Fe2Y5Te2 (space group No. 63) by r2SCAN+rVV10 -> formation energy from the elements -0.70 eV atom⁻¹
Sr0.125Ca0.875V4O9 (space group No. 85), randomly mixed alloy by r2SCAN+U -> formation energy from the elements -2.65 eV atom⁻¹
RuFe2Sr3O9 (space group No. 164) by r²SCAN -> formation energy from the elements -2.23 eV atom⁻¹
NiNbTe2 (space group No. 53) by r2SCAN+rVV10 -> formation energy from the elements -0.49 eV atom⁻¹